DFT results

compound & case & theory & outward normal displacement of F at t = 9.76 fs [Å] & outward normal displacement of F at t = 22.88 fs [Å] & outward normal displacement of F at t = 44.21 fs [Å] & outward normal displacement of F at t = 64.37 fs [Å] & outward normal displacement of F at t = 83.08 fs [Å] \\
\hline
dimerized Si(100) (2×1) with a single F chemisorbed on every dimer atom & recoil ejection of F from the surface, kick 50° from the outward normal at a random open azimuth to the F atom, which has 1 F-Si bond to the surface and is outermost, 1.18 nm² cell at 0 K, one trajectory after a recoil of 9.212 eV & r2SCAN molecular dynamics & 0.54 & 1.02 & 1.53 & 2.04 & 2.51 \\